[DFT (LDA)] (110) superlattice composed of the perovskites SrTiO3 and CaZrO3, 1 and 1 cation planes in turn, stress-free (remark: not checked against measurements): excess energy over a mechanical mixture of 0.5 perovskite SrTiO3 and 0.5 perovskite CaZrO3 = 118.9 meV per formula unit
[r²SCAN-D4//ωB97X-D3(BJ)] gas-phase ion-pair formation e⁻ + Si(vinyl)F → SiF⁺ + C2H3⁻ + e⁻ (remark: not checked against measurements): thermodynamic threshold energy at 0 K = 10.54 eV
[r²SCAN+rVV10] isolated slab with 3 metal-atom layers built from bulk ferroelectric Pca21 HfO2 in the (111) orientation, polar axis c, with 4 H2O taken up on each face per 45 Å² cell (remark: not checked against measurements; some molecules are loosely bound and turn easily; sensitive to the arrangement of H; the k-mesh can miss a band edge): ionization energy at the positive polar face = 5.18 eV, ionisation energy at the polarisation's negative face = 7.64 eV, electron affinity χ of the positively poled surface = 0.93 eV, E_vac − E_CBM at the negative polar face = 3.39 eV, calculated VBM–CBM gap (counting any surface states) = 4.25 eV
[PBEsol on r²SCAN geometries] an extra La atom in hydrogenated amorphous silicon, with 10% H, charge +1, Fermi level at mid-gap, mean over cells' lowest sites (remark: not checked against measurements; a learned potential made the glass; the glass settled further in some cells): solution energy with respect to elemental bulk La = -1.99 eV, solution energy relative to a free La atom = -6.74 eV
[DFT-HSE06] a-InGaZnO (In:Ga:Zn = 4:2:3), O vacancy (charge +1; the missing O was bonded to 3 In and 1 Zn; nearest metals Zn at 2.0 Å, In at 2.1 Å, In at 2.6 Å, In at 3.1 Å and Zn at 3.6 Å) (remark: not checked against measurements; a learned potential made the glass; it may ionize in a larger cell): energy with respect to the mean of the two adjacent charge states (positive means this state is never stable) = 0.98 eV
[PBE0-D3(BJ)//ωB97X-D3(BJ)] the gas-phase ion-pair formation e⁻ + CH2FCH2F → CH2F⁺ + CH2F⁻ + e⁻, parent molecule: 1,2-difluoroethane (remark: not checked against measurements): thermodynamic threshold energy at 0 K = 12.93 eV
[DFT-r2SCAN] o-Hf0.5Zr0.5O2 (Pca2₁, polar), (111) film at -2% biaxial strain, one quasi-random Hf16Zr16O64 cell, uniform polarization reversal with oxygen crossing the cation planes, through Pbcm (remark: not checked against measurements): ferroelectric switching energy barrier = 146.0 meV per formula unit, P_s along c (ΔP/2) = 66.5 μC cm⁻²
[scalar-relativistic MP2] isolated neutral Co–Ba atom pair, lowest electronic state found, spin-unrestricted (remark: unlike r2SCAN's): number of excess majority-spin electrons at a distance of 0.45 Å = 3